Calculated properties

## MoNiSi2 (P21)
PET-OMat-S (machine-learned potential) results
lowest optical phonon at the zone centre (negative if imaginary): 122.9 cm⁻¹

## Mo2NiAl (Fm-3m), at 6 GPa
GGA-PBEsol results
lowest optical phonon at the zone centre (negative if imaginary): 110.4 cm⁻¹

## rock-salt TiN (Fm-3m), -1.5% biaxial strain in the (110) plane
GFN1-xTB (tight binding) results
lowest optical phonon at the zone centre (negative if imaginary): 283.5 cm⁻¹

## ordered Cd0.4Zn0.6S0.8Se0.2 (R3m, #160)
GGA-PBEsol results
lowest optical phonon at the zone centre (negative if imaginary): 33.00 cm⁻¹

## Fe6GaBi (P-6m2, #187)
SevenNet-0 (machine-learned potential) results
lowest optical phonon at the zone centre (negative if imaginary): 47.83 cm⁻¹

## ordered In0.5Ga0.5AlO3 (Cm, #8)
MACE-MPA-0 (machine-learned potential) results
lowest optical phonon at the zone centre (negative if imaginary): 102.2 cm⁻¹

## ordered Mg0.5Cd0.5Te (P3m1, #156), (0001) plane strained biaxially by -1.5%
GGA-PBEsol results
lowest optical phonon at the zone centre (negative if imaginary): 30.76 cm⁻¹
mean electronic relative permittivity: 6.910

## MgHfAgTl (F-43m)
GGA-PBE results
lowest optical phonon at the zone centre (negative if imaginary): 87.19 cm⁻¹